Simulation summary

## cubic gallium monoarsenide, Cl-for-As substitution (Cl_As), charge state +1, total spin 1/2, approximate point group C3v
DD-PBE0 on HSE06 geometries results
remark: this charge is never the stable one
total spin population on the As atoms: 0.32 electrons
total spin population on the Cl atoms: 0.07 electrons
total spin population on the Ga atoms: 0.61 electrons

## m-hafnium dioxide, As-for-O substitution (As_O), defect charge 0, S = 1/2, O position (3 × Hf, d_avg = 2.08 Å), ~C1 point symmetry
hybrid DFT (HSE06) results
remark: this charge is never the stable one
total spin population on the As atoms: 0.57 electrons
total spin population on the Hf atoms: 0.11 electrons
total spin population on the O atoms: 0.32 electrons